Calculated properties

crystal & system & functional & remark & log10 of the uptake rate on oxidised TiN over that on SiO2 (150 °C) & log10 of the uptake rate on oxidised TiN over that on SiO2 (250 °C) \\
\hline
TiN(111) having a complete layer of O at the next N positions with H on one O in three, as against amorphous SiO$_2$ with 4.1 OH/nm² & initial uptake of tricarbonyl(trimethylenemethane)ruthenium after the inhibitor butylphosphonic acid (100 Pa; a full layer wherever it stays), under 10 Pa of precursor & transition-state theory on optB88-vdW//r2SCAN+rVV10 (no better than guessing on published processes) & r2SCAN+rVV10 missed its lab check on sticking probabilities; first steps on ideal surfaces, not a film's selectivity; one patch of a glass that a learned potential made; the reference surface relaxed to a lower form; the slab has a lower form; this approach missed its lab check on selectivity; uptake on SiO2 may be too high; uptake on oxidised TiN is rough & 4.0 & 3.3 \\